Computed values

| Crystal | Space group | Method | Range-separation parameter of the model dielectric function [Å⁻¹] |
|---|---|---|---|
| WBaS4 | P21/c | a fit to the RPA's screening (on r2SCAN's bands) | 1.22 |
| Sc2Cu4Dy2Na2S9 | C2/m | a fit to the RPA's screening (on r2SCAN's bands) | 1.27 |